{"formula": "CuNiCa2P2", "sg": "P-6m2, hexagonal", "xc": "r2SCAN", "ΔH_f [eV atom⁻¹]": -1.01}
{"formula": "Bi2PtPd4", "sg": "C2/m, monoclinic", "xc": "r2SCAN", "ΔH_f [eV atom⁻¹]": -0.18}
{"formula": "CrCaGe3", "sg": "P63/mmc, hexagonal", "xc": "r2SCAN", "ΔH_f [eV atom⁻¹]": -0.33}
{"formula": "Cr4MoHf", "sg": "F-43m, cubic", "xc": "r2SCAN", "ΔH_f [eV atom⁻¹]": 0.19}
{"formula": "In5Mg", "sg": "P-6m2, hexagonal", "xc": "r2SCAN", "ΔH_f [eV atom⁻¹]": -0.01}
{"formula": "Ni17Sc2", "sg": "R-3m, rhombohedral", "xc": "r2SCAN", "ΔH_f [eV atom⁻¹]": -0.14}
{"formula": "PaTmPb2S6", "sg": "R3, rhombohedral", "xc": "r²SCAN+rVV10", "ΔH_f [eV atom⁻¹]": -1.47}
{"formula": "C13H15ClMoO3", "sg": "P-1", "xc": "r²SCAN+rVV10", "ΔH_f [eV atom⁻¹]": -0.29}
{"formula": "BiY4As2Te", "sg": "P2/m, monoclinic", "xc": "r²SCAN+rVV10", "ΔH_f [eV atom⁻¹]": -1.63}
{"formula": "Al3Ag2Ca2", "sg": "C2/m, monoclinic", "xc": "r2SCAN", "ΔH_f [eV atom⁻¹]": -0.29}
{"formula": "RhZnSr2O6", "sg": "I4/m, tetragonal", "xc": "r2SCAN", "ΔH_f [eV atom⁻¹]": -1.90}
{"formula": "GaZn4Au3La2", "sg": "P-4m2, tetragonal", "xc": "r2SCAN", "ΔH_f [eV atom⁻¹]": -0.60}
{"formula": "CuBaGe", "sg": "P213, cubic", "xc": "r2SCAN", "ΔH_f [eV atom⁻¹]": -0.44}
{"formula": "YbB2O4Cl", "sg": "P-1", "xc": "r2SCAN", "ΔH_f [eV atom⁻¹]": -2.72}
{"formula": "WScB2", "sg": "P2/c, monoclinic", "xc": "r2SCAN", "ΔH_f [eV atom⁻¹]": -0.57}
{"formula": "RuZn2Na3O6", "sg": "C2/m, monoclinic", "xc": "r2SCAN", "ΔH_f [eV atom⁻¹]": -1.59}
{"formula": "Al2Pd6B", "sg": "Fm-3m, cubic", "xc": "r2SCAN", "ΔH_f [eV atom⁻¹]": -0.58}
{"formula": "Ga5IrZr3", "sg": "P-62m, hexagonal", "xc": "r2SCAN", "ΔH_f [eV atom⁻¹]": -0.74}
{"formula": "KTP-type KVO5P", "xc": "r²SCAN+U", "ΔH_f [eV atom⁻¹]": -2.59}
{"formula": "Ga2CuEu", "sg": "Cmcm, orthorhombic", "xc": "r2SCAN", "ΔH_f [eV atom⁻¹]": -0.46}
{"formula": "Ir12CoCr3", "sg": "P4/mmm, tetragonal", "xc": "r2SCAN", "ΔH_f [eV atom⁻¹]": -0.17}
{"formula": "MgCoSn2V3P6O24", "sg": "P1, triclinic", "xc": "r²SCAN+U", "ΔH_f [eV atom⁻¹]": -2.39}
{"formula": "Ta2ULiN4", "sg": "P2/m, monoclinic", "xc": "r2SCAN", "ΔH_f [eV atom⁻¹]": -1.37}
{"formula": "Pd3Pt12Zn", "sg": "P4/mmm", "xc": "r2SCAN", "ΔH_f [eV atom⁻¹]": -0.12}
{"formula": "CaPt2Ge", "sg": "Cmcm", "xc": "r2SCAN", "ΔH_f [eV atom⁻¹]": -0.82}
{"formula": "Fr3MoH8", "sg": "I-42m", "xc": "r2SCAN", "ΔH_f [eV atom⁻¹]": -0.21}
{"formula": "Cr4GeSe8", "sg": "F-43m", "xc": "r2SCAN", "ΔH_f [eV atom⁻¹]": -0.70}
{"formula": "InPb2KBr6", "sg": "R3, rhombohedral", "xc": "r²SCAN+rVV10", "ΔH_f [eV atom⁻¹]": -1.14}
{"formula": "MnBa2S3F2", "sg": "Pnma, orthorhombic", "xc": "r2SCAN", "ΔH_f [eV atom⁻¹]": -2.42}
{"formula": "AgCuCdSiSe4", "sg": "I-4", "xc": "r2SCAN", "ΔH_f [eV atom⁻¹]": -0.45}
{"formula": "Pu2MnSi2", "sg": "C2/m", "xc": "r2SCAN", "ΔH_f [eV atom⁻¹]": -0.59}
{"formula": "NbV5Mo4", "sg": "P4/mmm", "xc": "r2SCAN", "ΔH_f [eV atom⁻¹]": -0.09}